Calculations on monoclinic Al₂Te₅ (Cc) (fixed In₂Te₅ cell) with r2SCAN+rVV10 yield a computed smallest direct gap of 1.193 eV.
With GW (G0W0@HSE06), we obtain for Ba2YAsO6 (Fm-3m) (on the lattice of Ba2ScAsO6) a computed smallest direct gap of 6.785 eV.
Calculations on NaLiCdO2 (P3m1) (+1.5% biaxial strain in the (11-20) plane) with r2SCAN+D4 yield a computed smallest direct gap of 1.425 eV.
With WC, we obtain for rhombohedral KMg₄Sb₃ (R3̄m) (+2% isotropic strain within the (0001) plane) a computed smallest direct gap of 0.466 eV.